Simulation summary

HSE06 gives an O atom (bonded to 1 Si at 1.64 Å and 2 Hf at 2.14 to 2.16 Å; 0.4 Å into the amorphous SiO2 from the SiO2/HfO2 interface nearest the channel's upper face) in a stack of La-doped HfO2/SiO2 dielectric stack on the (001) surface of silicon (remark: one small model of the interface) an IAO partial charge on O in the ground state of -0.85 e.
r²SCAN gives an In atom (bonded to 6 O at 2.12 to 2.28 Å) in amorphous In-Ga oxide (In:Ga = 1:2) (defect-free, quenched sample 1) (remark: such values missed their lab check, which had only other elements; a learned potential made the glass) a ¹¹⁵In NQCC (C_Q) of 156 MHz and an electric field gradient asymmetry parameter of 0.50.
r²SCAN gives O2 as a molecular interstitial in an amorphous oxide with cation composition Ga:Zn = 2:1 (site next to a void, relaxing at q = 0 to triplet O2 with no O–metal bonds, Fermi level at the CBM, referenced to gas-phase O2) (remark: a learned potential made the glass; not checked against measurements, and a related check on crystals missed; without dispersion; one site in one model) a charged-state formation energy (q = 0) of 0.06 eV, a charged-state formation energy (q = -1) of -0.23 eV and a charged-state formation energy (q = -2) of -0.76 eV.
GGA-PBEsol gives w-AlN:Gd with Gd at 33.3% of cation sites ((0001) film, -2% biaxial strain, one Al32Gd16N48 SQS) (remark: the same calculation in r2SCAN+rVV10 missed its lab check) an optical dielectric constant normal to the c-axis of 5.98 and an electronic dielectric constant along [0001] of 6.02.
transition-state theory on rev-vdW-DF2//r2SCAN+rVV10 gives the reaction AsH3(g) → AsH2* + H* (dissociative adsorption) at the two atoms of one dimer (bare Ge and bare Ge) on clean Si(001)-2×1, with its top two layers of Ge (2.36 nm² cell) (remark: r2SCAN+rVV10 missed its lab check on barriers) a common logarithm of the rate constant in s⁻¹ for the adsorbed reactant to cross the barrier at 800 °C of 9.0 and a common logarithm of the rate constant in s⁻¹ for the adsorbed reactant to cross the barrier at 1000 °C of 9.5.
ωB97M-V/C-PCM//B3LYP-D4 gives the aqueous reaction H2O2 + GeH3(OH) → H2O + GeH3(OOH) (undissociated molecules at 1 mol/L in pure water, no explicit solvent) (remark: checked against only a few measurements) a change in Gibbs energy on reaction at 25 °C of 7.1 kJ mol⁻¹.
harmonic transition-state theory on RPBE//rev-vdW-DF2 gives the reaction MoCp(CO)2(NO)* → MoCp(CO)(NO)* + CO* on Mo(111) (remark: it probably has a faster way to split) a log10(k_1/s⁻¹), forward step, T = 200 °C of 12.5, a log10(k_1/s⁻¹), forward step, T = 300 °C of 12.6, a log10(k_1/s⁻¹), forward step, T = 400 °C of 12.7, a log10 of the reverse rate constant in s⁻¹ at 300 °C, per site at unit coverages of 7.2 and a log10 γ at 300 °C, γ = reaction probability per gas-surface collision of 0.0.
PBEsol ΔSCF on r2SCAN+rVV10 geometries gives an O atom (in AlClHO; bonded to H and Al; accepting an H bond from O) of the adsorbed product of the step O-AlCl2* + H2O → O-AlCl(OH)* + HCl (earlier: AlCl3 monomer binds at O-H and loses Cl as HCl) on (0001)-oriented α-Al2O3 with its surface hydroxylated to 15.3 bridging OH per nm² (adsorbate coverage of 0.73 per nm²) (remark: not checked against measurements; the product may have lower forms) a ΔBE(O 1s) vs. gas-phase H2O (reference O bonded to 2 H) of -4.58 eV.
B2GP-PLYP-D3(BJ)//ωB97X-D3(BJ) gives gaseous Ti(SH)2 (name: bis(sulfanyl)titanium) (remark: not checked against measurements; a ground state's spin is unsure; spin-contaminated) an adiabatic electron affinity of 1.18 eV.
ωB97M(2)//PBE0-D3(BJ) predicts that gaseous MoH(NMe2)3 (remark: a ground state's spin is unsure) has a singlet energy relative to the triplet of -12.6 kJ mol⁻¹.
r²SCAN predicts that t-HfO2:Al (P42/nmc) with 6.25% Al on the cation sublattice and 1.56% charge-compensating V_O on the O sublattice (coherent with the (001) plane of the polar phase at -3% biaxial strain, in its own most stable orientation, one SQS supercell (Hf30Al2O63)) (remark: the same calculation in r2SCAN+rVV10 missed its lab check; the tetragonal cell is distorted, and is tetragonal only on average) has a mean static k value at fixed strain of 26.6, a static ε_zz at fixed strain (z along both the film normal and the fourfold axis) of 20.5, an ε_min^S (static, smallest principal value) of 19.8, a middle eigenvalue of the static dielectric tensor at fixed strain of 28.9 and a largest principal static dielectric constant at fixed strain of 31.0.
r²SCAN gives NbAl3 in I4/mmm (D022 structure, in tension along [110], other stresses relaxed) a ρv² of the slowest elastic wave at 17.5% elongation of 20.8 GPa.
PBEsol ΔSCF on r2SCAN+rVV10 geometries predicts that a surface Ir atom (bonded to H and 9 Ir; 1.2 Å below the adsorbate-free surface's top heavy atom; one of 2 alike) beside reacted GeH4 (split into GeH2 (on Ir) and 2 × H (on Ir)) on Ir(111) slab with a p(2×2) array of O adatoms in threefold fcc positions (¼ monolayer) (adsorbate coverage of 0.98 per nm²) (remark: its lab check passed, but had no case like this; other products may be lower) has a BE(Ir 4f7/2) relative to the Fermi edge with single-line experimental calibration of 60.40 eV and an E_B(Ir 4f7/2) − E_B(substrate Ir 4f7/2) of -0.41 eV.
RPBE//rev-vdW-DF2 predicts that the (201) CoSi surface in P213 (outer planes as cut: Si/Co/Co/Co at depths of 0.0/0.2/0.3/0.8 Å) (remark: not checked against measurements) has a work function of 4.53 eV. Experiment gives CoSi (P213) a work function of 4.87 eV (polycrystal).
r2SCAN+rVV10 predicts that w-Al0.67Sc0.33N:Ga with Ga at 8.33% of cation sites ((0001) film, +1% biaxial strain, one Al28Sc16Ga4N48 SQS) has an average Born effective charge of N perpendicular to the c axis of -2.76 e and a Z*_33(N), mean, with axis 3 along c of -2.96 e.
r2SCAN+rVV10 predicts that NEt3 adsorbed on Ru(0001), with a full layer of H in fcc hollows (molecular adsorbate, areal density 0.99 nm⁻²) (remark: at best metastable, as a reacted form is lower in r2SCAN+rVV10) has a surface deformation energy of 0.01 eV, an adsorbate contribution to the deformation energy of 0.09 eV, a ΔE_int of the deformed adsorbate and slab of -0.78 eV and a nonlocal correlation contribution to the adsorption energy (dispersion) of -0.55 eV.
r2SCAN-D4//ωB97X-D3(BJ) gives SiH2(SH)⁻ formation by electron attachment to gas-phase SiH3(SH) with loss of a neutral hydrogen atom (remark: not checked against measurements) a 0 K thermochemical threshold energy of 2.04 eV.
RPBE//r2SCAN+rVV10 gives the reaction HfCl4 → HfCl3* + Cl* (dissociative adsorption) on bare rutile SnO2(110) (surface cell area 1.29 nm²) (remark: r2SCAN+rVV10 missed its lab check on barriers; sensitive to the slab's thickness; the saddle may be that of another motion) an activation barrier relative to the adsorbed state of 0.11 eV, a saddle-point energy relative to the separated reactants of -0.86 eV and a reverse activation energy of 0.77 eV.
rev-vdW-DF2 gives the reaction cyclo[CH(SiCl)CHCHCHCH]* → cyclo[CH(Si)CHCHCHCH]* + Cl* on Si-terminated C49-TiSi2(021) (axes a < c < b) a d_TS(Cl-Si), breaking bond of 2.57 Å, a rigid-slab imaginary frequency at the first-order saddle point, given as a positive number of 36 cm-1, a net Bader charge of the adsorbate at the transition state of -1.66 e and a ΔZPE‡ (forward) of -0.02 eV.
RPBE on rescaled r2SCAN geometries predicts that a free-standing 1.11 nm thick (0001) film of MoP in P-6m2 (ordered array of 5.5 fluorine adatoms per nm² on the upper face of 7 atomic layers ending in molybdenum on both sides) (remark: functionals differ widely on its moments) has a density of states at the Fermi energy per conductor atom of 0.961 states/(eV atom).
TASK on r2SCAN geometries gives heavily Mo-doped ZnO (P6₃mc) at a doping level of 8.8×10²⁰ cm⁻³ (2.08% of Zn replaced) (non-SOC calculation, ordered array of neutral impurities, host at its undoped r2SCAN lattice constants) (remark: not checked against measurements) a mean energy of the lowest majority-spin Mo d level in the conduction band (above the valence band edge) of 3.44 eV, a bottom of the lowest majority-spin Mo d level in the conduction band (above the valence band edge) of 3.25 eV, a top of the lowest majority-spin Mo d level in the conduction band (above the valence band edge) of 3.48 eV, an occupancy of the lowest majority-spin Mo d resonance in the conduction band of 10 % and a share on Mo of the lowest majority-spin Mo d level in the conduction band of 63 %.
HISS predicts that an O-vacancy complex with 2 N in place of 2 neighboring O, near the interface between amorphous Al2O3 and the amorphous InGaZnO4 beneath it (at a depth of 2.4 Å in amorphous InGaZnO4 from interface 1) (remark: one site in one model; the glass itself may hold the carrier; a nearby site is lower; a lower state of another sort isn't counted; the defect moves or rebonds away from this site; includes a wider rearrangement of the stack; the same calculation in HSE06 missed its lab check) has an ε(+4/+3) − E_VBM, a-InGaZnO4 of 2.71 eV, an ε(+4/0) − E_VBM, a-InGaZnO4 of 2.90 eV and an ε(+3/0) − E_VBM, a-InGaZnO4 of 2.97 eV.
LDA predicts that the P21/c monoclinic phase of Hf0.5Zr0.5O2 with Al dopants on 12.5% of cation sites and Ta co-dopants on 12.5% (fully relaxed Hf12Zr12Al4Ta4O64 supercell, one special quasi-random structure) (remark: not checked against measurements) has a shortest pseudocubic lattice parameter of 5.007 Å, an intermediate pseudocubic lattice parameter of 5.055 Å and a longest cell edge in the pseudocubic setting of 5.219 Å.
r2SCAN+rVV10 gives octafluorocyclobutane adsorbed on Si(100)-(2×1), with one OH and one H on each dimer, and every OH on the same side of the row (molecular adsorbate, areal density 0.85 nm⁻²) (remark: not checked against measurements) a binding energy to the surface (negative if bound) of -0.39 eV.
G0W0@r2SCAN + r2SCAN relaxation energies gives Ru on Ti's site in tetragonal BaTiO3 in P4mm (remark: the perfect host is probably unstable at 0 K; less sure for a partly filled d or f shell; a charge may not be stable; the host's gap is unsure; a doubtful quasiparticle; not converged with the cell's size; not checked against measurements) a transition level ε(4+/3+) measured from the VBM of 0.36 eV.
r2SCAN-D4/SMD//B3LYP-D4 predicts that NH3-assisted hydrolysis of the Ga–N bond in the GaN cluster model Ga(OH)2(H2O)-NHGa(OH)2(H2O) in aqueous solution (1 M etchant, +3 explicit H2O, hydrolytic cleavage) (remark: this method missed its lab check; the metal has fewer neighbors than in many solids, so may react far more easily than its film; the metal may hold too few waters; ωB97M-V's barriers on metals are below measured ones; forms with a further bridge, which can be much lower, were left out) has an activation free energy at 25 °C (largest rise from the reactants or any earlier minimum) of 58.8 kJ mol⁻¹ and a per-bond log10 TST rate (rate in s⁻¹) for 1 M etchant at T = 25 °C of 2.5.
r2SCAN-D4/SMD//B3LYP-D4 with no outer waters and a literature proton hydration energy gives the formation of the [PtCl2(OH)(H2O)]⁻ anion by H⁺ release from aqueous [PtCl2(H2O)2] (remark: the same calculation in ωB97M-V/SMD missed its lab check; the method's mean absolute error on like measurements is 4.0 log units) a −log K_a at 25 °C of 4.0.
ωB97M-V//ωB97X-D3(BJ) predicts that the gas-phase dissociation SiHEt⁻ → SiH⁻ + C2H5 (remark: not checked against measurements) has a fragmentation energy at 0 K of 2.54 eV.
ωB97X-D3(BJ) predicts that gas-phase protolytic ligand exchange between MoF6 and (CH3)2NNH2 forming Mo(CH3N(CH3)NH)F5 and HF has a Mo–F interatomic distance for the bond that reacts in the first reactant of 1.82 Å, a Mayer bond order of the first reactant's reacting molybdenum–fluorine bond of 0.97, a Hirshfeld charge of Mo in the first reactant of 1.15 e, a length of the hydrogen–nitrogen bond that reacts in the second reactant of 1.01 Å and a Mayer bond order of the second reactant's reacting hydrogen–nitrogen bond of 0.99.
r2SCAN on r2SCAN+rVV10 geometries predicts that hafnium substituting for gallium at the 180-degree domain wall on (21-30) in wurtzite GaN (IDB* wall with one kink per 2.5 unit cells, moving by kink propagation, q = +1, wall area per defect 87 Å²) (remark: not checked against measurements; uncorrected for its images' field, which can attract the wall) has an activation energy of the single wall step that crosses the defect, taken in the easier direction of 0.805 eV, a migration barrier for the domain-wall step through the defect, harder direction of 0.810 eV, a ΔE_barrier for the DW to pass the defect, overall, easier direction of 1.247 eV and a highest overall energy barrier for domain-wall motion past the defect in the harder direction of 1.271 eV.
GGA-PBEsol gives Al/Nb co-doped orthorhombic Pbcn Hf0.5Zr0.5O2 with 12.5% Al and 12.5% Nb on the cation sites (fully relaxed Hf12Zr12Al4Nb4O64 supercell, one special quasi-random structure) (remark: not checked against measurements) a shortest pseudocubic lattice parameter of 4.866 Å, an intermediate pseudocubic lattice parameter of 5.114 Å and a longest cell edge in the pseudocubic setting of 5.627 Å.
scalar-relativistic r2SCAN gives an isolated neutral O–Pd atom pair (lowest-lying state found, classical elastic scattering, repulsive part of the interaction, vs. relative kinetic energy) (remark: not checked against measurements) a cross section for momentum transfer at an energy of 100 eV of 2.62 Å², a cross section for momentum transfer at an energy of 300 eV of 1.59 Å², a cross section for momentum transfer at an energy of 1000 eV of 0.827 Å² and a cross section for momentum transfer at an energy of 3000 eV of 0.378 Å².